Calculations on a KS$_2$Yb(10$\bar{1}$1) slab (space group R$\bar{3}$m) (a half-occupied layer of K termination above S) with r²SCAN yield a surface formation energy of 0.61 J/m². Calculations on an AsK$_3$S$_{11}$Ta$_2$(010) slab (space group Cc) (a half-occupied layer of K termination above S, a half-occupied layer of K and S) with r²SCAN yield a surface formation energy of 0.20 J/m². Calculations on the (100) surface of AlVO4 (space group I-4) (ending in half a plane of O over O) with r²SCAN yield a surface formation energy of 0.82 J/m². Calculations on an Al$_2$O$_6$Te(110) slab (space group P4$_2$/mnm) (3 O termination above Al$_4$Te$_2$O$_6$) with r²SCAN yield a surface formation energy of 1.61 J/m². With r2SCAN+U, we obtain for a CrFeMgO$_4$(101) slab (space group Imma) (a half-occupied layer of Fe termination above Mg) a surface formation energy of 1.82 J/m². With r²SCAN, we obtain for the (001) surface of Zr2O(PO4)2 (space group Cmce) (ending in O over P) a surface formation energy of 1.18 J/m². Calculations on a B1 lanthanum mononitride(210) slab (LaN termination above LaN) with r²SCAN yield a surface formation energy of 0.85 J/m². Calculations on an ordered Cd$_{0.125}$Zn$_{0.875}$Se(100) slab (space group F$\bar{4}$3m) (a half-occupied layer of Zn termination above 4 Se) with r²SCAN yield a surface formation energy of 0.54 J/m². Calculations on an AgO$_2$Tl(10$\bar{1}$1) slab (space group R$\bar{3}$m) (a half-occupied layer of Ag termination above O) with r²SCAN yield a surface formation energy of 0.94 J/m². Calculations on a molybdenum(IV) selenide(0001) slab (space group P$\bar{6}$m2) (Se termination above Mo) with r2SCAN+rVV10 yield a surface formation energy of 0.12 J/m². With r²SCAN, we obtain for a NTi$_4$(110) slab (space group Cmmm) (Ti termination above Ti and N) a surface formation energy of 2.19 J/m². With r²SCAN, we obtain for a Fe$_3$Hf$_2$Mn(01$\bar{1}$2) slab (space group R$\bar{3}$m) (a half-occupied layer of MnFe termination above Hf) a surface formation energy of 2.57 J/m².